{"compound": "hydroxylated m-HfO2(-111) slab with 2.3 singly coordinated and 2.3 bridge-bonded OH groups per nm² of surface", "system": "Hf atom (bonded to 4 F, and to 2 O of the surface) of intact adsorbed HfF4, surface coverage 0.76 nm⁻²", "method": "r2SCAN+rVV10", "shortest bond length Hf-F [Å]": 1.91, "longest bond length Hf-F [Å]": 2.07, "shortest bond length Hf-O (to the surface) [Å]": 2.18, "longest bond length Hf-O (to the surface) [Å]": 2.19, "height above the adsorbate-free surface's top heavy atom [Å]": 0.9}